We ran HSE06 hybrid DFT on a nitrogen dangling bond with three Ga neighbours plus an added F atom, near the interface of SiO2 grown on the polar faces of GaN (in the GaN, 1.1 Å away from interface 2 with SiO2, nitrogen face (000-1)) (remark: one site in one model; the site was built around H, so may be tight; a lower structure may be missing; the passivant doesn't stay bonded at the defect; the defect moves or rebonds away from this site; not checked against measurements) and found that its binding energy (positive if bound) relative to a free F atom (charge -1 before and after) is 1.32 eV and its binding energy (positive if bound) relative to a free F atom (Fermi level at the CBM of GaN) is 2.29 eV.
When GeTe in R3m (polar rhombohedral structure, in compression along [0001], other stresses relaxed) is calculated with RPBE (remark: past the first instability in r2SCAN), the true compressive stress (at 20% compressive strain) is 5.54 GPa, the true compressive stress (at 22% compressive strain) is 5.63 GPa, the true compressive stress (at 24% compressive strain) is 5.76 GPa, the true compressive stress (at 26% compressive strain) is 6.01 GPa, the true compressive stress (at 28% compressive strain) is 6.24 GPa and the true compressive stress (at 30% compressive strain) is 6.47 GPa.
We ran transition-state theory on PBEsol with r2SCAN+rVV10's prefactor on a single Mn adatom on Re(0001) (remark: the same calculation in r2SCAN+rVV10 missed its lab check on barriers) and found that its rate per path of hopping in the easiest direction (25 °C) is 4.8e+10 s⁻¹.
When the product complex for the gas-phase protonolysis reaction Hf(CH3O)4 + HI → Hf(CH3O)3I + CH3OH (calculated as a singlet) is calculated with ωB97X-D3(BJ), the entropy at 298 K and 1 bar relative to the separated reactants is -140.9 J/(mol K) and the total Hirshfeld charge on the first reactant's atoms is 0.09 e.
We ran r2SCAN meta-GGA on a Zn atom (bonded to 4 O; to 5 O without the defect; 2.24 Å from the defect) at an O vacancy (charge +2; the missing O was bonded to 1 In and 3 Zn; nearest metals Zn at 2.2 Å, In at 2.3 Å, Zn at 2.3 Å, Zn at 2.5 Å and Zn at 3.3 Å) in amorphous InZnO_x (In/Zn = 1/5) (remark: such values missed their lab check; a learned potential made the glass; the sign means little, as η is near 1) and found that its quadrupole coupling C_Q of ⁶⁷Zn is -20.1 MHz and its field-gradient asymmetry η is 1.
We ran r2SCAN+rVV10 on an isolated Ga adatom on a 1T-HfS2 monolayer (remark: this method missed its lab check on metal adatoms; may depend on the cell and k-mesh) and found that its adsorption energy from the free atom (negative if bound) is -2.243 eV.
When the decomposition of SiH3CH3* to SiH2CH3* + H* over silicon-terminated tetragonal MoSi2(112) with preadsorbed chlorine (8.1 atoms/nm²) (in-plane cell area 1.24 nm²) is calculated with harmonic transition-state theory on RPBE//rev-vdW-DF2 (remark: the surface itself rearranges; the layer has a lower arrangement that the search missed; the layer rearranges into a higher form than its reference, and a lower one may exist; may include a further rebuilding of the surface; the reactant is unbound in this method, so this means little), the log10 of the forward rate constant in s⁻¹ (200 °C) is -12.7, the log10 of the forward rate constant in s⁻¹ (300 °C) is -8.4 and the log10 of the forward rate constant in s⁻¹ (400 °C) is -5.3.
When the Ga–H complex (Ga_Si–H_i) in 4H-carborundum (polytype: 4H, site: Si (k), charge: -1, electron spin: 1/2, symmetry: ~Cs) is calculated with r2SCAN on HSE06 geometries (remark: this charge is never the stable one), the net spin on all the C atoms is 0.36 electrons, the net spin on all the Ga atoms is 0.01 electrons, the net spin on all the H atoms is 0.47 electrons and the net spin on all the Si atoms is 0.16 electrons.
When N on O's site next to Y on Zr's site in monoclinic ZrO2 in P21/c (charge +1, at a 3-fold site of O, C1 symmetry) is calculated with HSE06 at r2SCAN's lattice, the bond length N-O (at the defect) is 1.371 Å.
We ran PBE0-D3(BJ) on r2SCAN+rVV10 geometries on the reaction Si-Si + HBr → Si-Br + H-Si of one molecule with one Si-Si bond in amorphous SiO_x network with stoichiometry x = 1.75 (represented by Si40O70) (single reaction site chosen for low ETS, 2.32 Å bond, first shell of attacked Si: 3 O and 1 Si, of leaving Si: 3 O and 1 Si, θ at the leaving atom = 104°, 114° and 115° relative to the bond) (remark: the same calculation in r2SCAN+rVV10 missed its lab check on reaction energies; the glass is a bond-switching model; other bonds change too) and found that its reaction energy (from the free gas and the empty glass, negative if favourable) is 0.23 eV.
We ran r2SCAN+rVV10 on the reaction GeH4(g) → GeH3* + H* (dissociative adsorption; GeH3 goes to the B atom and H to the Ge atom) at the two atoms of one dimer (bare Ge and bare B) on adsorbate-free Ge(001)-(2×1) (A = 2.56 nm² per surface cell) (remark: this method missed its lab check on barriers; a barrierless path may exist; one fragment hasn't reached its own site; the saddle may be that of another motion) and found that its activation barrier (from the adsorbed state) is 0.21 eV, its transition-state energy (relative to the separated reactants) is -0.16 eV and its overall barrier (largest rise from any state to a later one) is 0.21 eV.
We ran harmonic transition-state theory on r2SCAN+rVV10//rev-vdW-DF2 on the loss of one H atom from adsorbed H2O to the Mo(321) surface, leaving OH* and H*, at a (CH3)3CN precoverage of 3.0 per nm² (in-plane cell area 1.67 nm²) (remark: the same calculation in rev-vdW-DF2 missed its lab check on clean surfaces' barriers; the layer has a lower arrangement that the search missed; counts from the reactant's rearranged layer; the top may be too high, as its layer is in a higher form than the reactant's; the search may have missed a lower arrangement of the layer) and found that its log10 of the backward rate constant in s⁻¹ (300 °C, per site at unit coverages) is -5.9.
When the La–La complex (La_Zr–La_Zr) in zirconium(IV) silicate in I4_1/amd (charge +2, spin 2, about C2 symmetry, nucleus: O with 1 Si at 1.60 Å, 1 Zr at 2.15 Å and 1 La at 2.46 Å, 2.4 Å from the atom with the most spin, mean of 2 alike) is calculated with PBEsol on HSE06 geometries (remark: the defect's images may have set the spin's place), the isotropic ¹⁷O hyperfine coupling a is -0.94 MHz, the axial ¹⁷O hyperfine coupling b (A∥ = a + 2b) is -5.19 MHz, the quadrupole coupling eQVzz/h of ¹⁷O is 3.54 MHz and the net spin on the atom (in its Voronoi cell) is 0.129 electrons.
When an N atom (bonded to 4 Ga at 1.91 to 2.00 Å; 2.0 Å from the defect's centre; 1.5 Å into the GaN from the interface at the Ga face (0001) of GaN) at a Ga dangling bond (backed by three N) (charge 0; spin moment 1 μB; 0.7 Å into the GaN from the interface at the Ga face (0001) of GaN) in a stack of HfO2 film on the GaN(0001) substrate is calculated with PBEsol ΔSCF on HSE06 geometries (remark: atoms' shifts narrowly missed their lab check; one small model of the interface; the mean of any spin-split line), the core-level N 1s binding-energy shift (relative to the same atom without the defect) is -0.07 eV.
When the polar Pca2₁ phase of ZrO2 with 6.25 cat.% Nd and compensating vacancies on 1.56% of O sites (ε = +2% (biaxial), (111) film, Zr30Nd2O63 SQS supercell, uniform P reversal along the tetragonal-mediated path) is calculated with r2SCAN+rVV10 (remark: this method missed its lab check; probably an upper bound; the tetragonal structure is distorted; real films switch at far lower fields), the intrinsic coercive field from the path's steepest slope (forward) is 11.1 MV/cm and the intrinsic coercive field from the path's steepest slope (backward) is 4.3 MV/cm.
When CHCN adsorbed on Al/Cu-terminated η2-CuAl(001) (axes b < c < a) is calculated with RPBE//rev-vdW-DF2 (remark: the same calculation in rev-vdW-DF2 missed its lab check), the formation energy (against CH4(g), NH3(g) and H2(g)) is 3.36 eV.